Hf1 S2 Te2 Zr1 [P-3m1, No. 164], +1.5% biaxial strain in the (0001) plane; DFT-HSE06; density of states within about 0.2 eV of the Fermi energy 0.226 states/eV per atom
ordered Sn0.125Si0.875 [Cm, No. 8]; PET-OMat-S (machine-learned potential); atomic volume 22 Å³/atom
CaZrTiPt2 [I-4m2]; DFT-PBEsol; second-order elastic constant C33 160.0 GPa; second-order elastic constant C44 32.65 GPa; free-carrier plasma energy averaged over all directions 3.117 eV; basal-plane Drude plasma energy ħω_p 2.991 eV; c-axis unscreened plasma energy 3.355 eV; direction-averaged ρλ 19.95 10⁻¹⁶ Ω m²
AuNiO2 [P63/mmc]; r²SCAN-L; calculated bandgap energy 0.0 eV
As3 Hg1 Mg1 P1 Sn2 [P1, No. 1]; DFT-r2SCAN; atomic volume 27 Å³/atom
HfSe2 (hafnium(IV) selenide) [R-3m, No. 166], at 2 GPa; rev-vdW-DF2; atomic volume 24 Å³/atom
Al1 Ga1 Mn1 [P42/mmc, No. 131]; AM05; atomic volume 15 Å³/atom
Al4 Ge1 O8 [C2/m, No. 12]; MACE-MPA-0 (machine-learned potential); atomic volume 10 Å³/atom
PbNb2GaSb2 [P-4m2], on the lattice of GeNb2GaSb2; DFT-r2SCAN (remark: without LO-TO splitting); highest-frequency Γ mode without LO–TO splitting 255 cm-1
Ag1 In2 Li1 S1 Se3 [P1, No. 1]; MACE-MPA-0+D3(BJ) (machine-learned potential); bulk modulus B_0 43 GPa
Ba1 Ni1 Zn2 [R-3m, No. 166]; DFT-PBEsol; ρ(300 K) 35 micro-ohm cm
TaNi6Sn [P4/mmm], +1% biaxial strain in the (110) plane; DFT-PBEsol; density of states within about 0.2 eV of the Fermi energy 0.591 states/eV per atom; strain energy E_s 3.014 meV/atom; mean in-plane stress (negative in compression) 3.831 GPa
Ga4 Ge1 O4 [I-4, No. 82]; DFT-r2SCAN; ΔH_f -1.3 eV/atom
Pd1 S2 Sn1 [R-3m, No. 166]; DFT-PBEsol; direction-averaged ρλ 9.164 10⁻¹⁶ Ω m²; in-plane ρλ product 9.292 10⁻¹⁶ Ω m²; ρλ figure of merit for c-axis transport 8.918 10⁻¹⁶ Ω m²; Poisson's ratio (Hill) 0.351; polycrystalline longitudinal sound velocity 4.554 km s⁻¹; polycrystalline transverse sound velocity 2.180 km s⁻¹
Ga1 O1 P1 S2 Se1 [P1, No. 1]; DFT-r2SCAN; average high-frequency dielectric constant 4.707; zero-frequency electronic refractive index (directional average) 2.170
Ba2Tl2O5 [Ima2], +1.2% biaxial strain in the (001) plane; r²SCAN+SOC; calculated bandgap energy 0.0 eV
TaRh2Zn [I4/mmm]; DFT-r2SCAN; atomic volume 15 Å³/atom
Al1 Cu1 Rh1 Sc1 [F-43m, No. 216]; OFR2; ΔH_f -0.7 eV/atom
Cd1 N1 Zr2 [Cmcm, No. 63]; HISS; density of states within about 0.2 eV of the Fermi energy 0.315 states/eV per atom
C4 N4 Pb1 S4 Sr1 [C2, No. 5]; DD-r²SCANH; calculated bandgap energy 4.8 eV
Hg1 Sc2 Se2 Te2 [C2, No. 5], -1.5% biaxial strain in the (001) plane; r²SCAN0; calculated bandgap energy 2.6 eV
Cu1 Hf1 Ti1 Zn1 [P4mm, No. 99]; MS2 (remark: doubtful: it includes the strain energy of another functional's geometry); ΔH_f -0.2 eV/atom
Ag1 Ga2 La1 Zn1 [I-4m2, No. 119]; PET-OMat-S (machine-learned potential); Hill-averaged shear modulus G_H 35.53 GPa; polycrystalline Young's modulus (Hill) 91.26 GPa; second-order elastic constant C11 115.6 GPa; second-order elastic constant C12 37.05 GPa; second-order elastic constant C13 57.09 GPa; second-order elastic constant C33 101.1 GPa
Cu1 In1 Pd1 [P21/m, No. 11]; DFT-PBEsol; ρ(300 K) 6 micro-ohm cm